First-principles data

r²SCAN+rVV10 run on clean Ge(001)-2x1, reaction H2O(g) → OH* + H* (dissociative adsorption; OH goes to the Ge atom and H to the Sn atom) at the two atoms of one dimer (bare Ge and bare Sn), 2.56 nm² cell finished: length of the newly formed O-Ge bond in the product = 1.80 Å, length of the newly formed H-Sn bond in the product = 1.72 Å